{"formula": "TlSbSeS", "sg": "P1̄, #2", "xc": "r²SCAN+rVV10", "ΔE(VB1–VB2) [eV]": 0.31}
{"formula": "C₃H₇ClN₈", "sg": "P1̄, #2", "xc": "r²SCAN+rVV10", "ΔE(VB1–VB2) [eV]": 0.01}
{"formula": "Sr5Ta4O15", "sg": "P-3m1", "xc": "DFT-r2SCAN", "ΔE(VB1–VB2) [eV]": 0.12}
{"formula": "KNa2DyCl6", "sg": "R3", "xc": "r²SCAN+rVV10", "ΔE(VB1–VB2) [eV]": 0.00}